rock-salt MgO with 4 Zn for Mg in 16 formula units, one quasi-random cell, stress-free by HSE06 on r2SCAN+rVV10 geometries (remark: not checked against measurements) => ΔE vs. 0.75 rocksalt MgO + 0.25 wurtzite ZnO 62.0 meV per formula unit